First-principles data

Within PET-OMat-S+D3(BJ) (machine-learned potential), trigonal Ga2PAs (P3m1, #156) is found to have a bulk modulus of 73 GPa.